DFT results

* MoPd₃ in R3̄m, (112̄0) facet, slab thickness = 5.5 Å: GGA-PBEsol γ_surf 2.11 J/m²